DFT results

Formula; Symmetry; System; Functional; Remark; Surface energy σ [J m⁻²]
Ni16Nb6Ge3As4; #166; (10-14) facet, spin polarisation off; DFT-r2SCAN; -; 1.9
Zn3BeTe4; Pmn21; (120) surface; r²SCAN+rVV10; -; 0.4
Ti2Si2O7; #12; (20-1) facet; DFT-r2SCAN; -; 1.1
Mn6SiB2; #71; (111) facet; DFT-r2SCAN; -; 2.0
WHfCu6Te4Se4; #216; (100) facet; DFT-r2SCAN; may be polar; 0.5
CoZnP2S6; #4; (031) facet; r²SCAN+rVV10; -; 0.3
InScSe2; #194; (0001) facet; r²SCAN+rVV10; may be polar; 0.7
Sn4RhSm4; #62; (120) facet; DFT-r2SCAN; -; 1.0
Pt3SrO6; #65; (001) facet; DFT-r2SCAN; may be polar; 1.2
CuMgHgAlTe4; I-4; (110) surface; DFT-r2SCAN; -; 0.3
BeZn3S4; #121; (102) facet; DFT-r2SCAN; -; 0.6
TiSi2O6; #15; (10-1) facet; DFT-r2SCAN; -; 1.4
TiZr4Ge3; #140; (301) facet; DFT-r2SCAN; -; 1.9
Al6RbCsO4N4; #21; (010) facet; r²SCAN+rVV10; -; 0.3
CsCl-type PdLu; -; (221) facet; r²SCAN+rVV10; -; 1.6
SnRu6Ta5; #10; (20-1) facet; DFT-r2SCAN; -; 2.0
Nb3GaSi5; P3121; (03-32) surface; DFT-r2SCAN; -; 2.1
chalcopyrite BeSiN2; -; (112) facet; DFT-r2SCAN; -; 3.4
SiB4CP4; #8; (101) facet; r²SCAN+rVV10; may be polar; 2.9
Ta2Hf3Si3N; #193; (21-31) facet; DFT-r2SCAN; -; 2.5
Be8Cu3Co; #160; (11-20) facet; DFT-r2SCAN; -; 2.4
TbIr3B2; P6/mmm; (21-31) surface; DFT-r2SCAN; -; 2.1
InMg2LiTe4; #121; (001) facet; r²SCAN+rVV10; -; 0.6
Cs2C2O4; #55; (011) facet; DFT-r2SCAN; -; 0.2
Ir4Sn5; P-4c2; (111) surface; DFT-r2SCAN; perhaps lowered by a distortion; 1.4
Re4HfY; #186; (21-30) facet; DFT-r2SCAN; -; 2.7
(SF6)(F2); R-3; (0001) surface; r²SCAN+rVV10; -; 0.1
ordered Os2Ge0.5Si2.5; #18; (011) facet; DFT-r2SCAN; may be polar; 2.1
InLa4RbSb2Te2; #166; (10-17) facet; r²SCAN+rVV10; -; 0.6
Rh6Na11KF36; #150; (11-21) facet; DFT-r2SCAN; -; 0.3
WB3; #194; (10-12) facet; DFT-r2SCAN; -; 3.0
Ni4LuAs2; #136; (201) facet, spin polarisation off; DFT-r2SCAN; -; 1.5